Simulation summary

Task: estimate the r2SCAN+rVV10 result for AlMe2Cl adsorbed on the bare Ti(0001) surface (associative (non-dissociative) adsorption at 0.84 nm⁻²) (remark: the slab's magnetism is unchecked; the slab's magnetism is probably much exaggerated; at best metastable, as a reacted form is lower in r2SCAN+rVV10).
Answer: work function change upon adsorption 0.38 eV and magnitude of the net Hirshfeld spin moment on the adsorbate 0.30 μB